| compound | space group | case | method | result |
|---|---|---|---|---|
| Rb2O | - | film, in (10-10) orientation,, about 14 Å thick, with Na for the outermost Rb | PBEsol | mean nearest-neighbour (NN) spacing 2.546 Å; thickness excluding van der Waals radii 12.21 Å; first-neighbor distance from a substitutional site to the film's host atoms 2.294 Å |
| LaRhPdSbAs(100) surface | P4/nmm, tetragonal | 4.5 Å film | r2SCAN | mean nearest-neighbour (NN) spacing 2.597 Å; film thickness measured between the outermost atomic centers 3.235 Å; min. internuclear distance 2.386 Å |
| SnGeSiO6(11-20) surface | P312, trigonal | 4.8 Å film | HSE06 | mean nearest-neighbour (NN) spacing 1.768 Å; film thickness measured between the outermost atomic centers 4.211 Å; min. internuclear distance 1.658 Å |
| CaLaNiCu | Amm2 | (110) surface, 8.5 Å film | r2SCAN | mean nearest-neighbour (NN) spacing 2.649 Å; film thickness measured between the outermost atomic centers 7.219 Å; min. internuclear distance 2.442 Å |
| V7Ru(100) surface | I4/mmm, tetragonal | 10.5 Å film | r2SCAN | mean nearest-neighbour (NN) spacing 2.499 Å; film thickness measured between the outermost atomic centers 8.404 Å; min. internuclear distance 2.444 Å |
| Mg5PdAg4 | - | film, in (101) orientation,, about 13 Å thick ({510} on the underlying cubic axes), with Cu for the outermost Ag | PBEsol | mean nearest-neighbour (NN) spacing 2.746 Å; thickness excluding van der Waals radii 11.76 Å; first-neighbor distance from a substitutional site to the film's host atoms 2.568 Å |
| Sc2Ni6Si | - | film, in (0001) orientation,, about 11 Å thick (on the ordered crystal's own axes), with Pd for the outermost Ni | PBEsol | mean nearest-neighbour (NN) spacing 2.392 Å; thickness excluding van der Waals radii 9.028 Å; first-neighbor distance from a substitutional site to the film's host atoms 2.402 Å |
| rock-salt ZnO | Fm-3m | (110) surface, 4.5 Å film | r2SCAN | mean nearest-neighbour (NN) spacing 2.086 Å; film thickness measured between the outermost atomic centers 2.897 Å; min. internuclear distance 2.077 Å |
| SnAs(10-10) surface | P63/mmc, hexagonal | 6.9 Å film | r2SCAN | mean nearest-neighbour (NN) spacing 2.829 Å; film thickness measured between the outermost atomic centers 5.647 Å; min. internuclear distance 2.828 Å |
| Ti4RhPd(110) surface | P4/mmm, tetragonal | 8.6 Å film | r2SCAN | mean nearest-neighbour (NN) spacing 2.616 Å; film thickness measured between the outermost atomic centers 6.438 Å; min. internuclear distance 2.564 Å |
| MgSn2 | C2/m | (110) surface, 9.2 Å film | PBEsol | mean nearest-neighbour (NN) spacing 3.037 Å; film thickness measured between the outermost atomic centers 7.870 Å; min. internuclear distance 2.945 Å |
| V2Al3 | - | film, in (100) orientation,, about 9 Å thick ({310} on the underlying cubic axes), with Sn for the outermost Al | PBEsol | mean nearest-neighbour (NN) spacing 2.542 Å; thickness excluding van der Waals radii 8.026 Å; first-neighbor distance from a substitutional site to the film's host atoms 2.663 Å |